{"formula": "H3LiO2", "sg": "C2/m, #12", "case": "P(O) center (3-fold site), 1/16 substitution", "xc": "r²SCAN+D3(BJ)", "remark": "doubtful", "highest spin moment of any atom [Bohr magnetons]": 0.114}
{"formula": "ZrO2", "sg": "P42/nmc", "case": "Re substituting for Zr, 1 in 16", "xc": "PBEsol", "remark": "doubtful: two programs disagree under PBEsol", "highest spin moment of any atom [Bohr magnetons]": 0.555}
{"formula": "MnPt2Se6", "sg": "C2/m, #12", "case": "sheet, layer count 1", "xc": "HSEsol", "highest spin moment of any atom [Bohr magnetons]": 3.676}
{"formula": "O5TiV2", "sg": "Cmcm, #63", "xc": "HISS", "highest spin moment of any atom [Bohr magnetons]": 1.647}
{"formula": "cobalt tellurite", "sg": "Pnma, #62", "case": "(001) slab, film thickness 7.9 Å", "xc": "HSE06", "remark": "not the ground state", "highest spin moment of any atom [Bohr magnetons]": 2.692}
{"formula": "AuCrF6", "sg": "R-3, #148", "xc": "r2SCAN", "highest spin moment of any atom [Bohr magnetons]": 2.243}
{"formula": "Br6CrMgRb", "case": "(11-20) film, approx. thickness 10 Å, Cl instead of the outermost Br", "xc": "r2SCAN", "highest spin moment of any atom [Bohr magnetons]": 3.008}
{"formula": "BiMnO4", "sg": "I41/amd, #141", "xc": "HSE06", "highest spin moment of any atom [Bohr magnetons]": 1.829}